First-principles data

We ran r²SCAN on HSE06 geometries on Mn on Ga's site next to Sc on Ga's site in wurtzite GaN (P63mc) (charge +1, spin 3/2, about Cs symmetry, nucleus: Ga with 4 N at 1.93 to 1.97 Å, 3.19 Å from the atom with the most spin, mean of 2 alike) and found that its ⁶⁹Ga nuclear quadrupole coupling eQV_zz/h is 12.7 MHz and its spin density integrated over the atom's Voronoi cell is 0.015 electrons.